With SevenNet-0 (machine-learned potential), we obtain for intermetallic HfPtZn in #189 a c44 of 25.37 GPa and a Poisson's ratio (Hill) of 0.448.
Calculations on potassium iridium bromide (K2IrBr6) in #225 with r²SCAN yield a N(E) within ~0.2 eV of E_F of 0.883 states/eV per atom.
Calculations on a neutral aluminum antisite on the calcium site (13-fold site) in intermetallic Ca3Ga4Al2 in #12 (simulation box of 27 atoms) with TM yield a N(E) within ~0.4 eV of E_F of 0.402 states/eV per atom.
Calculations on intermetallic Hf4Zr2GaBi2 in #38 with rev-vdW-DF2 yield a N(E) within ~0.4 eV of E_F of 0.413 states/eV per atom.
Calculations on the neutral aluminum vacancy (site 1 of 2) in indium gallium aluminum phosphide (In3GaAl2P6) in #8 (36 atoms per supercell, pure elements as reference) with LDA (remark: doubtful: it includes the strain energy of another functional's geometry) yield a formation enthalpy of 4.17 eV.
Calculations on the neutral iron vacancy in barium iron niobium oxide (Ba2FeNbO6) in #123 (40 atoms per supercell, pure elements as reference) with optB88-vdW (remark: not the ground state; doubtful: it includes the strain energy of another functional's geometry) yield a formation enthalpy of 2.28 eV.
Calculations on the neutral titanium vacancy in Ge1 Si1 Ti1 in #43 (simulation box of 36 atoms) with SCAN yield a N(E) within ~0.4 eV of E_F of 0.408 states/eV per atom.
Calculations on iridium incorporated on the cobalt sublattice in Heusler MnCo2Si in #225 (1 out of 16) with r²SCAN yield a substitution energy of -0.13 eV.
Calculations on Sn substituting for Si in Ti8Si2C3N3 in P-3m1 (25% Sn) with PBEsol yield a N(E) within ~0.4 eV of E_F of 0.326 states/eV per atom.
Calculations on nickel gold tin antimonide (NiAuSnSb) in #156 with PBEsol yield an incompressibility of 109 GPa.
Calculations on the (110) surface of Mg3IrAu2 in P4/mmm (8.8 Å film) with PBEsol (remark: doubtful) yield a N(E) within ~0.2 eV of E_F of 0.456 states/eV per atom.
With PBEsol, we obtain for lead incorporated on the tantalum sublattice in intermetallic TiTaW6 in #123 (1 out of 4) a N(E) within ~0.4 eV of E_F of 0.612 states/eV per atom.
Calculations on the (100) Ga5 N2 P3 surface in #44 (t_film = 5.4 Å) with HSE06 yield a computed energy gap of 1.49 eV.
Calculations on C1 Ge3 Si3 Sn1 in #160 with r²SCAN yield an average volume per atom of 19.9 Å³/atom.
Calculations on ruthenium boride (Ru2B3) in #194 with optB86b-vdW yield a N(E) within ~0.4 eV of E_F of 0.214 states/eV per atom.
With r2SCAN+rVV10, we obtain for the neutral zinc vacancy (site 1 of 3) in intermetallic Pd4AuZn5 in #123 (40 atoms per supercell, pure elements as reference) (remark: doubtful: it includes the strain energy of another functional's geometry) a formation enthalpy of 1.73 eV.
Calculations on intermetallic MnRh3Pt in #11 with r²SCAN (remark: not the ground state) yield a net magnetic moment μ of 0.58 Bohr magnetons per atom.
Calculations on rubidium potassium iodide (RbK2I3) in #164 with r²SCAN yield an E_f of -1.83 eV/atom.
Calculations on MgCd2ZnO4 in C2/m with HSE06 yield a computed largest E_g near the Fermi energy of 2.122 eV and a computed HOMO-LUMO energy gap ΔE_HL of 2.122 eV.
Calculations on the (100) intermetallic Hf3RhCo2 surface in #65 (t_film = 9.0 Å) with r²SCAN yield a work function Φ of 3.97 eV.
With rev-vdW-DF2, we obtain for Hf substituting for Ca (11-fold site) in Ca2CuGe2 in C2/m (1 in 12) a N(E) within ~0.4 eV of E_F of 0.304 states/eV per atom.
Calculations on rhenium incorporated on the molybdenum sublattice in vanadium molybdenum carbide (VMoC) in #156 (x_Re = 11.1%) with vdW-DF yield a N(E) within ~0.4 eV of E_F of 0.517 states/eV per atom.
Calculations on the neutral copper vacancy (site 2 of 2) in intermetallic PtCu6Zn in #123 (32 atoms per supercell, pure elements as reference) with r2SCAN+D3(BJ)-ATM+SOC (remark: doubtful: it includes the strain energy of another functional's geometry) yield a formation enthalpy of 1.18 eV.
Calculations on silicon incorporated on the germanium sublattice in magnesium yttrium copper germanide (Mg2YCu2Ge2) in #166 (1 out of 14) with r²SCAN yield a N(E) within ~0.4 eV of E_F of 0.189 states/eV per atom.
With HISS, we obtain for In2MnTeO8 in Cmmm a highest spin magnetic moment among all atomic sites of 2.818 μB.
Calculations on nickel incorporated on the iridium sublattice (site 1 of 3) in calcium iridium indium germanide (Ca2Ir4InGe3) in #21 (1 out of 12) with r²SCAN yield an a-axis length of 5.930 Å, a lattice constant b of 5.912 Å, a c lattice constant of 10.59 Å, an average distance from the impurity site to the 4 nearest atoms of 2.429 Å and a relative change in volume per atom of -0.611 %.
With optPBE-vdW, we obtain for Ti2Br4ICl in Pm (remark: doubtful: the cell and its end members may not have kept one structure) an E_mix (ref. TiBr2I and TiBr2Cl, both Ama2) of -3.675 meV/atom.
Calculations on Ag2 In2 Se1 Te3 in #5 with PET-MAD-S 1.6+D3(BJ) (machine-learned potential) yield an incompressibility of 44 GPa.
With r²SCAN, we obtain for a neutral copper antisite on the silver site in silver copper vanadium telluride (Ag2CuVTe4) in #111 (simulation box of 32 atoms) a mean outward relaxation of the nearest neighbours around the defect of -0.158 Å and a largest atomic shift in the host crystal of 0.179 Å.
With vdW-DF2, we obtain for a neutral Se vacancy in Tl2SeBr6 in I4/m (36-atom cell, from the pure elements) (remark: doubtful: it includes the strain energy of another functional's geometry) a formation enthalpy of 2.89 eV.
Calculations on the neutral aluminum vacancy (5-fold site) in intermetallic Ba2In5Al3 in #115 (30 atoms per supercell, pure elements as reference) with HSE06 (remark: doubtful: it includes the strain energy of another functional's geometry) yield a formation enthalpy of 0.91 eV.
Calculations on a neutral Mn-on-Rh antisite (8-fold site) in Ti2MnRh2CuGa2 in P-4m2 (32-atom cell) with HSE06 yield a N(E) within ~0.4 eV of E_F of 0.257 states/eV per atom.